Computed values

hydroxylated m-ZrO$_2$(-111) with 4.5 bridging OH/nm², reaction O-[C3H9Si]* + Zr(NMe2)4 → O-Zr(NMe2)3* + [C3H9Si]NMe2 (Zr(NMe2)4 = tetrakis(dimethylamido)zirconium) at a full inhibitor layer of (dimethylamino)trimethylsilane (bound by SiMe3(NMe2) + H* → SiC3H9* + C2H7N; 3.0 per nm²), less one molecule per cell,, slab cell with a surface area of 1.33 nm² by ωB97M-V//r2SCAN+rVV10 (remark: not checked against measurements) -> adsorbed-product state energy with respect to the isolated reactants -0.63 eV, ΔE$_{rxn}$ (separated reactants → separated products) -0.49 eV
the reaction SiCl3CH2CHCH2* → SiCl2CH2CHCH2* + Cl* on Co/Si-terminated CoSi(100) by r2SCAN+rVV10//rev-vdW-DF2 (remark: not checked against measurements; an adsorbed state has a lower form, perhaps behind a barrier; the slab's lower magnetic state isn't used) -> reaction energy relative to isolated adsorbed species, without coadsorbate interactions -1.12 eV
TiN(100) (clean surface), reaction RuO4 → RuO3* + O* at a full inhibitor layer of thiophene (bound by thiophene → C4H3S* + ½ H2; 3.9 per nm²), less one molecule per cell,, slab cell with a surface area of 1.78 nm² by r2SCAN+rVV10 (remark: not checked against measurements; its electronic state is in doubt; other bonds change too) -> adsorbed-product state energy with respect to the isolated reactants -6.76 eV
bare Ru(10-10), etch step Cl2(g) → 2 Cl (each on 2 Ru) (Cl2 breaking its Cl-Cl bond), 0.92 nm² cell by rev-vdW-DF2//r2SCAN+rVV10 (remark: not checked against measurements; its electronic state is in doubt; r2SCAN+rVV10's magnetism here may be an artefact) -> E(product) − E(separated reactants) -5.26 eV
surface reaction CF$_3$C(O)CC(O)O_ads → CF$_2$C(O)CC(O)O_ads + F_ads on single-crystal Cu(111) by optB88-vdW//rev-vdW-DF2 (remark: not checked against measurements) -> reaction energy relative to isolated adsorbed species, without coadsorbate interactions 0.64 eV
cyclo[CH(SiI$_2$)CHCHCHCH]* → C5H5* + SiI$_2$* on the Si-terminated PtSi(011) surface (b < a < c) by rev-vdW-DF2 (remark: not checked against measurements) -> reaction energy relative to isolated adsorbed species, without coadsorbate interactions 0.54 eV
amorphous Al2O3 with 7.2 OH per nm², reaction [C6H5S]* + MoCl5 → Cl* + [C6H5S]MoCl4 at a full inhibitor layer of benzenethiol (bound by PhSH + OH* → C6H5S* + H2O; 2.7 per nm²), less one molecule per cell,, 1.11 nm² cell by HSE06-D3(BJ)//r2SCAN+rVV10 (remark: not checked against measurements; one patch of a glass that a learned potential made; the slab has a lower form) -> adsorbed-product state energy with respect to the isolated reactants -1.73 eV, ΔE$_{rxn}$ (separated reactants → separated products) -0.60 eV
surface reaction CH$_3$F_ads → CH$_3$_ads + F_ads on single-crystal Mo(110) by r2SCAN+rVV10//rev-vdW-DF2 (remark: not checked against measurements) -> reaction energy relative to isolated adsorbed species, without coadsorbate interactions -2.52 eV